Simulation summary

[r2SCAN meta-GGA] tetragonal Ca2Zn3Ga4Si in P-4m2: average net Bader charge per Ca atom = 1.39 e, average net Bader charge per Zn atom = -0.30 e, average net Bader charge per Ga atom = -0.35 e, average net Bader charge per Si atom = -0.48 e
[r2SCAN meta-GGA] tetragonal YHfGe in I4/mmm: magnetization M = 0.43 μ_B/atom
[r2SCAN meta-GGA] cubic As (arsenic) in Im-3m: interband contribution to ε2 at 0.5 eV = 8.8, interband contribution to ε2 at 0.75 eV = 14, interband contribution to ε2 at 1 eV = 19, interband contribution to ε2 at 1.25 eV = 23, interband contribution to ε2 at 1.5 eV = 31, interband contribution to ε2 at 2 eV = 34
[r2SCAN meta-GGA] MnRh6Sn in P4/mmm: Mn-3d N(EF) per eV per Mn atom = 0.57, Rh-4d N(EF) per eV per Rh atom = 0.91, Sn-5s N(EF) per eV per Sn atom = 0.084, Sn-5p N(EF) per eV per Sn atom = 0.12